Y in place of Ti at the interface of TiSi(111) on Si(001), 1.12×10¹⁴ per cm² / hybrid DFT (HSE06) (remark: an idealized interface; the same calculation in r2SCAN failed its lab check) / Schottky barrier height for electrons, φ_Bn 0.54 eV / φ_B,p 0.61 eV